[r2SCAN+SOC] V6CrPt (Amm2): MAE density = 0.19 MJ/m³, E_MAE = 0.042 meV per magnetic atom
[r2SCAN+SOC] In3MnY3Ge2 (P-62m): orbital moment per Y atom (M ∥ c) = -0.003 μ_B, orbital moment per Mn atom (M ∥ c) = 0.004 μ_B, μ_orb of Y (spins ∥ a) = 0.001 μ_B, μ_orb of Mn (spins ∥ a) = 0.014 μ_B
[r2SCAN+rVV10] Pt3IrBa8 (R-3m), Ir-193 Moessbauer spectrometry: Ir quadrupole splitting = -0.41 mm/s, electric field gradient V_zz at Ir = -2.63 ×10²¹ V/m², asymmetry parameter of the electric field gradient at Ir = 0.00
[r2SCAN+SOC] IrMnCuS4 (Imma): MAE density = 0.40 MJ/m³, E_MAE = 0.29 meV per magnetic atom, μ₀H_K = 3.4 T, κ (magnetic hardness) = 2.37, upper limit of the energy product = 18 kJ/m³
[DFT-r2SCAN] Pd4NiCr (C2/m): average volume of chromium atoms by Bader partitioning = 10.4 Å³, average volume of nickel atoms by Bader partitioning = 11.5 Å³, average volume of palladium atoms by Bader partitioning = 15.8 Å³
[DFT-r2SCAN] ErS2 (P21/c): polaron-renormalized hole effective mass = 0.47 m_e
[DFT-r2SCAN] InAuPt2 (P4/mmm), Au-197 Moessbauer spectrometry: Au quadrupole splitting = -1.56 mm/s, electric field gradient V_zz at Au = -14.7 ×10²¹ V/m², asymmetry parameter of the electric field gradient at Au = 0.00
[r2SCAN shifted to the HSE06 gap] tetragonal La-1111: long-wavelength index of refraction = 3.19, electronic dielectric constant = 10.3, index of refraction at 589 nm = 4.17, birefringence Δn at long wavelengths = 0.736, birefringence Δn at 589 nm = 2.166, direct optical absorption onset E_onset at 1 μm⁻¹ = 1.32 eV
[r2SCAN+rVV10] AuSbP2F12 (P21/c): electric field gradient V_zz at Au = -74.2 ×10²¹ V/m², asymmetry parameter of the electric field gradient at Au = 0.08, magnitude of e²qQ/h at the Au site = 982 MHz, highest-frequency Au NQR line = 491 MHz
[DFT-r2SCAN] CrMnSr2O6 (P4/mmm): quadratic spin-wave dispersion coefficient = 1250 meV Å², exchange constant A = 4.5 pJ/m
[DFT-r2SCAN] IrRb4O6 (R-3c), Ir-193 Moessbauer spectrometry: Ir quadrupole splitting = 3.52 mm/s, electric field gradient V_zz at Ir = 22.7 ×10²¹ V/m², asymmetry parameter of the electric field gradient at Ir = 0.16
[DFT-r2SCAN] Ir6Pa2B (Fm-3m), Ir-193 Moessbauer spectrometry: Ir quadrupole splitting = -1.83 mm/s, electric field gradient V_zz at Ir = -11.9 ×10²¹ V/m², asymmetry parameter of the electric field gradient at Ir = 0.00
[DFT-r2SCAN] Co7Lu2 (R-3m): magnetic moment per atom = 1.17 μ_B/atom
[DFT-r2SCAN] ZnIr2Ru (P4/mmm): electric field gradient V_zz at Ir = 13.0 ×10²¹ V/m², asymmetry parameter of the electric field gradient at Ir = 0.00
[r2SCAN+SOC] Ir4CoV5 (P4/mmm): MAE density = 1.58 MJ/m³, E_MAE = 0.33 meV per magnetic atom
[DFT-r2SCAN] RuCr3Nb4 (Pmmm): universal anisotropy index (5G_V/G_R + K_V/K_R − 6) = 1.3
[r2SCAN+rVV10] K2PaNpSe4 (P2/m): N_6d(E_F) of Pa in states/(eV·Pa atom) = 0.41, N_5f(E_F) of Pa in states/(eV·Pa atom) = 1.19, N_6d(E_F) of Np in states/(eV·Np atom) = 0.42, N_5f(E_F) of Np in states/(eV·Np atom) = 0.25, N_4p(E_F) of Se in states/(eV·Se atom) = 0.041
[r2SCAN+SOC] C6H5NO7PbS (P-1), p-type carriers: highest power factor normalised by the relaxation time at 900 K = 14 ×10¹⁰ W/(m K² s)
[DFT-r2SCAN] Sr5O13P3 (P63/m), 300 K: lattice contribution to the thermal conductivity = 1.2 W m-1 K-1, isotope-pure lattice thermal conductivity (LTC) = 1.2 W m-1 K-1, lattice thermal conductivity of a polycrystal with 100 nm grains = 1.1 W m-1 K-1, thermal diffusivity of the lattice = 0.59 mm²/s, heat-capacity-weighted mean anharmonic linewidth relative to frequency (%) = 5.1
[DFT-r2SCAN] MoRaO3 (P4/mmm): θ_CW = -296 K
[DFT-r2SCAN] Al5Mn2 (C2/m): θ_CW = 531 K
[HSE06+SOC] Ca3CoScO6 (R-3c), holes: highest power factor normalised by the relaxation time at 300 K = 6.4 ×10¹⁰ W/(m K² s), highest power factor normalised by the relaxation time at 600 K = 14 ×10¹⁰ W/(m K² s), highest power factor normalised by the relaxation time at 900 K = 18 ×10¹⁰ W/(m K² s)
[r2SCAN+U] Mn2CaAsO4 (C2): electron DOS mass m_de = 1.4 m_e, CB effective density of states at 300 K = 4.2e+19 per cm³, gap to the next-higher conduction band in the same spin channel = 0.28 eV, hole mass = 1.4 m_e, m*_DOS,h = 1.4 m_e, VB effective density of states at 300 K = 4e+19 per cm³
[DFT-r2SCAN] Nb2GdO6 (P-1): E_f = -3.12 eV atom⁻¹
[DFT-r2SCAN] Sm5Ir2 (C2/c): E_f = -0.63 eV atom⁻¹
[r2SCAN+SOC] CrGa2BiO6 (C2/c): MAE density = 0.082 MJ/m³, E_MAE = 0.063 meV per magnetic atom
[DFT-r2SCAN] In2ZnIr2 (C2/c): electric field gradient V_zz at Ir = -32.6 ×10²¹ V/m², asymmetry parameter of the electric field gradient at Ir = 0.09, magnitude of e²qQ/h at the Ir site = 643 MHz, highest-frequency Ir NQR line = 322 MHz
[DFT-r2SCAN] CoMn (P4/nmm): max. atomic-sphere spin moment m_s = 3.47 μ_B
[GW (G0W0@r2SCAN)] titanium trifluoride (TiF3) (Cmmm): computed bandgap energy = 2.28 eV
[r2SCAN+SOC] FeCaO2Cl (C2/m): MAE density = 0.15 MJ/m³, E_MAE = 0.078 meV per magnetic atom
[DFT-r2SCAN] BiP5 (P21/m): energy above the convex hull = 55 meV per atom
[r2SCAN+rVV10] OsAg3I2Br6 (C2/m): electric field gradient V_zz at Os = -11.4 ×10²¹ V/m², asymmetry parameter of the electric field gradient at Os = 0.08, magnitude of e²qQ/h at the Os site = 237 MHz, highest-frequency Os NQR line = 118 MHz